compound & symmetry & system & functional & remark & result \\
\hline
GeSb2Te4 & - & sheet, +2% uniaxial strain along a shortest lattice vector & HSE06@PBE & doubtful & ionisation energy 5.23 eV \\
SnPdSe$_{4}$ & C2/m & initial symmetry C2/m & MACE-MPA-0 (machine-learned potential) & doubtful: it includes the strain energy of another functional's geometry & formation energy from the elements -0.27 eV atom⁻¹ \\
SbAl$_{7}$P$_{2}$As$_{6}$ & Pm & - & LAK & doubtful & harmonic average of the effective mass of holes over crystal directions 0.639 mₑ \\
Si2CGe & Pmc21 & -1.5% biaxial strain in the (100) plane & HSE06 & - & N(E) within ~0.2 eV of E$_{F}$ 0.023 states/eV per atom \\